Relaxed structures from a DFT study of BH2 adsorbed on Rh(211) precovered with 5.6 Cl per nm²

They can include metastable forms and reference structures, such as a clean host or a free molecule. Learned potentials proposed many of the starting structures, and made any amorphous part.

A slab (BCl6H2Rh72), relaxed in rev-vdW-DF2 with the first 36 atoms held:
81
Lattice="10.4379 0 0 -2.0876 10.227 0 0 0 25" pbc="T T F"
Rh 9.394 0.852 6
Rh 7.307 2.557 6
Rh 5.219 4.261 6
Rh 3.131 5.966 6
Rh 1.044 7.67 6
Rh -1.044 9.375 6
Rh 3.479 0 6.778
Rh 1.392 1.704 6.778
Rh -0.696 3.409 6.778
Rh 7.654 5.114 6.778
Rh 5.567 6.818 6.778
Rh 3.479 8.523 6.778
Rh 5.915 0.852 7.556
Rh 3.827 2.557 7.556
Rh 1.74 4.261 7.556
Rh -0.348 5.966 7.556
Rh 8.002 7.67 7.556
Rh 5.915 9.375 7.556
Rh 0 0 8.334
Rh 8.35 1.704 8.334
Rh 6.263 3.409 8.334
Rh 4.175 5.114 8.334
Rh 2.088 6.818 8.334
Rh 0 8.523 8.334
Rh 2.436 0.852 9.112
Rh 0.348 2.557 9.112
Rh 8.698 4.261 9.112
Rh 6.611 5.966 9.112
Rh 4.523 7.67 9.112
Rh 2.436 9.375 9.112
Rh 6.959 0 9.89
Rh 4.871 1.704 9.89
Rh 2.783 3.409 9.89
Rh 0.696 5.114 9.89
Rh -1.392 6.818 9.89
Rh 6.959 8.523 9.89
Rh 7.317 2.524 10.623
Rh 5.213 4.253 10.616
Rh 3.109 5.962 10.607
Rh 1.03 7.665 10.639
Rh -1.049 9.362 10.635
Rh 9.371 0.841 10.66
Rh 1.376 1.685 11.405
Rh 7.648 5.078 11.421
Rh 5.542 6.81 11.429
Rh 3.461 8.506 11.403
Rh 9.738 3.387 11.45
Rh 1.38 10.217 11.461
Rh 5.918 0.866 12.185
Rh 3.803 2.567 12.207
Rh 1.747 4.278 12.204
Rh -0.344 5.989 12.204
Rh 7.986 7.635 12.219
Rh 5.929 9.357 12.196
Rh 6.285 3.405 12.966
Rh 4.156 5.123 12.957
Rh 2.079 6.804 12.959
Rh -0.016 8.519 12.999
Rh 8.35 10.212 12.975
Rh 8.361 1.729 13.095
Rh 2.444 0.814 13.727
Rh 0.368 2.542 13.703
Rh 8.726 4.301 13.72
Rh 4.517 7.653 13.706
Rh 2.391 9.372 13.718
Rh 6.526 5.902 13.822
Rh 4.932 1.741 14.457
Rh 0.707 5.19 14.496
Rh -1.38 6.853 14.505
Rh 6.94 8.533 14.453
Rh 4.835 10.177 14.502
Rh 2.975 3.538 14.64
B 5.157 4.146 14.556
H 5.817 5.022 15.298
Cl 8.263 1.586 15.498
H 4.662 3.248 15.501
Cl 1.517 1.754 15.725
Cl 3.496 8.597 15.753
Cl 9.205 4.883 16.047
Cl 2.311 5.216 16.21
Cl 8.423 8.389 16.236

A slab (BCl6H2Rh72), relaxed in rev-vdW-DF2 with the first 36 atoms held:
81
Lattice="10.4379 0 0 -2.0876 10.227 0 0 0 25" pbc="T T F"
Rh 9.394 0.852 6
Rh 7.307 2.557 6
Rh 5.219 4.261 6
Rh 3.131 5.966 6
Rh 1.044 7.67 6
Rh -1.044 9.375 6
Rh 3.479 0 6.778
Rh 1.392 1.704 6.778
Rh -0.696 3.409 6.778
Rh 7.654 5.114 6.778
Rh 5.567 6.818 6.778
Rh 3.479 8.523 6.778
Rh 5.915 0.852 7.556
Rh 3.827 2.557 7.556
Rh 1.74 4.261 7.556
Rh -0.348 5.966 7.556
Rh 8.002 7.67 7.556
Rh 5.915 9.375 7.556
Rh 0 0 8.334
Rh 8.35 1.704 8.334
Rh 6.263 3.409 8.334
Rh 4.175 5.114 8.334
Rh 2.088 6.818 8.334
Rh 0 8.523 8.334
Rh 2.436 0.852 9.112
Rh 0.348 2.557 9.112
Rh 8.698 4.261 9.112
Rh 6.611 5.966 9.112
Rh 4.523 7.67 9.112
Rh 2.436 9.375 9.112
Rh 6.959 0 9.89
Rh 4.871 1.704 9.89
Rh 2.783 3.409 9.89
Rh 0.696 5.114 9.89
Rh -1.392 6.818 9.89
Rh 6.959 8.523 9.89
Rh 9.395 0.823 10.649
Rh 7.297 2.545 10.629
Rh 5.201 4.254 10.617
Rh 3.12 5.958 10.64
Rh 1.036 7.654 10.632
Rh -1.067 9.364 10.652
Rh 1.388 1.683 11.445
Rh 9.733 3.373 11.422
Rh 7.628 5.103 11.424
Rh 5.547 6.802 11.402
Rh 1.376 10.208 11.402
Rh 3.468 8.51 11.459
Rh 5.896 0.863 12.197
Rh 3.834 2.569 12.205
Rh 1.75 4.282 12.204
Rh -0.343 5.952 12.196
Rh 8.013 7.652 12.194
Rh 5.918 9.38 12.187
Rh 8.385 1.727 13.026
Rh 6.269 3.407 12.995
Rh 4.173 5.087 12.962
Rh 2.076 6.816 12.995
Rh -0.006 8.51 12.965
Rh 0.01 0.019 13.085
Rh 2.44 0.835 13.701
Rh 0.377 2.603 13.72
Rh 8.654 4.264 13.732
Rh 6.606 5.935 13.706
Rh 4.48 7.648 13.717
Rh 2.433 9.334 13.713
Rh 9.03 6.824 14.446
Rh 4.87 10.221 14.442
Rh 2.797 3.48 14.496
Rh 0.716 5.157 14.5
Rh 6.913 8.477 14.503
Rh 5.04 1.78 14.586
B 7.127 2.369 14.693
H 8.154 1.263 14.769
Cl -2.04 10.004 15.485
Cl 3.64 0.036 15.729
H 7.477 2.975 15.693
Cl 5.579 6.887 15.749
Cl 0.839 3.17 16.039
Cl 4.426 3.43 16.192
Cl 0.072 6.679 16.237

A slab (BCl6H2Rh72), relaxed in rev-vdW-DF2 with the first 36 atoms held:
81
Lattice="10.4379 0 0 -2.0876 10.227 0 0 0 25" pbc="T T F"
Rh 9.394 0.852 6
Rh 7.307 2.557 6
Rh 5.219 4.261 6
Rh 3.131 5.966 6
Rh 1.044 7.67 6
Rh -1.044 9.375 6
Rh 3.479 0 6.778
Rh 1.392 1.704 6.778
Rh -0.696 3.409 6.778
Rh 7.654 5.114 6.778
Rh 5.567 6.818 6.778
Rh 3.479 8.523 6.778
Rh 5.915 0.852 7.556
Rh 3.827 2.557 7.556
Rh 1.74 4.261 7.556
Rh -0.348 5.966 7.556
Rh 8.002 7.67 7.556
Rh 5.915 9.375 7.556
Rh 0 0 8.334
Rh 8.35 1.704 8.334
Rh 6.263 3.409 8.334
Rh 4.175 5.114 8.334
Rh 2.088 6.818 8.334
Rh 0 8.523 8.334
Rh 2.436 0.852 9.112
Rh 0.348 2.557 9.112
Rh 8.698 4.261 9.112
Rh 6.611 5.966 9.112
Rh 4.523 7.67 9.112
Rh 2.436 9.375 9.112
Rh 6.959 0 9.89
Rh 4.871 1.704 9.89
Rh 2.783 3.409 9.89
Rh 0.696 5.114 9.89
Rh -1.392 6.818 9.89
Rh 6.959 8.523 9.89
Rh 9.383 0.836 10.629
Rh 7.299 2.541 10.647
Rh 5.212 4.247 10.641
Rh 3.125 5.952 10.629
Rh 1.031 7.665 10.645
Rh -1.052 9.341 10.64
Rh 1.376 1.692 11.393
Rh 7.629 5.091 11.446
Rh 5.56 6.812 11.4
Rh 3.478 8.496 11.433
Rh 1.362 10.222 11.425
Rh 9.734 3.386 11.456
Rh 5.896 0.853 12.197
Rh 3.831 2.568 12.205
Rh 1.744 4.271 12.188
Rh -0.327 5.966 12.186
Rh 8.013 7.663 12.196
Rh 5.891 9.382 12.226
Rh 0.033 0.01 12.987
Rh 8.355 1.776 13.05
Rh 6.253 3.408 13.004
Rh 4.169 5.094 12.974
Rh 2.089 6.808 12.969
Rh -0.011 8.552 13.03
Rh 2.457 0.87 13.709
Rh 0.356 2.576 13.733
Rh 8.704 4.29 13.74
Rh 6.6 5.952 13.694
Rh 4.453 7.626 13.72
Rh 2.412 9.34 13.698
B 8.953 0.258 14.366
Rh 4.865 1.733 14.452
Rh 2.899 3.463 14.489
Rh 0.715 5.159 14.486
Rh 9.049 6.799 14.507
Rh 6.989 8.481 14.585
Rh 4.783 10.224 14.552
H 8.124 1.37 14.802
Cl 0.201 8.43 15.42
H 7.407 9.871 15.507
Cl 5.644 6.828 15.744
Cl 1.467 1.755 15.759
Cl 9.097 4.902 16.058
Cl 2.462 5.139 16.1
Cl 5.585 0.733 16.435

A slab (BCl6H2Rh72), relaxed in rev-vdW-DF2 with the first 36 atoms held:
81
Lattice="10.4379 0 0 -2.0876 10.227 0 0 0 25" pbc="T T F"
Rh 9.394 0.852 6
Rh 7.307 2.557 6
Rh 5.219 4.261 6
Rh 3.131 5.966 6
Rh 1.044 7.67 6
Rh -1.044 9.375 6
Rh 3.479 0 6.778
Rh 1.392 1.704 6.778
Rh -0.696 3.409 6.778
Rh 7.654 5.114 6.778
Rh 5.567 6.818 6.778
Rh 3.479 8.523 6.778
Rh 5.915 0.852 7.556
Rh 3.827 2.557 7.556
Rh 1.74 4.261 7.556
Rh -0.348 5.966 7.556
Rh 8.002 7.67 7.556
Rh 5.915 9.375 7.556
Rh 0 0 8.334
Rh 8.35 1.704 8.334
Rh 6.263 3.409 8.334
Rh 4.175 5.114 8.334
Rh 2.088 6.818 8.334
Rh 0 8.523 8.334
Rh 2.436 0.852 9.112
Rh 0.348 2.557 9.112
Rh 8.698 4.261 9.112
Rh 6.611 5.966 9.112
Rh 4.523 7.67 9.112
Rh 2.436 9.375 9.112
Rh 6.959 0 9.89
Rh 4.871 1.704 9.89
Rh 2.783 3.409 9.89
Rh 0.696 5.114 9.89
Rh -1.392 6.818 9.89
Rh 6.959 8.523 9.89
Rh 9.396 0.844 10.635
Rh 7.295 2.546 10.643
Rh 5.218 4.256 10.64
Rh -1.048 9.372 10.632
Rh 3.115 5.958 10.657
Rh 1.043 7.644 10.681
Rh 9.725 3.385 11.403
Rh 7.661 5.092 11.444
Rh 5.56 6.795 11.422
Rh 3.455 8.517 11.423
Rh 1.382 10.216 11.397
Rh 1.384 1.689 11.455
Rh 5.911 0.857 12.212
Rh 3.828 2.563 12.185
Rh 1.726 4.261 12.23
Rh -0.36 5.965 12.195
Rh 8.008 7.682 12.216
Rh 5.907 9.353 12.19
Rh 8.346 1.682 12.97
Rh 6.266 3.389 13.014
Rh 4.187 5.091 12.963
Rh -0.024 8.539 12.978
Rh -2.079 10.213 12.992
Rh 2.059 6.822 13.124
Rh 2.393 0.837 13.732
Rh 0.354 2.503 13.708
Rh 8.658 4.2 13.714
Rh 4.528 7.676 13.709
Rh 2.432 9.393 13.698
Rh 6.59 5.922 13.753
Rh 6.969 0.044 14.451
Rh 4.954 1.764 14.491
Rh 2.789 3.454 14.467
Rh 0.687 5.082 14.527
Rh 9.032 6.836 14.508
Rh 6.942 8.546 14.516
H 6.292 5.569 15.317
Cl 3.108 6.836 15.369
B 7.225 6.733 15.576
Cl 9.745 3.243 15.718
Cl 1.332 10.145 15.708
Cl 4.324 3.264 16.223
Cl -0.005 6.533 16.331
Cl 6.123 9.784 16.359
H 7.161 6.676 16.776
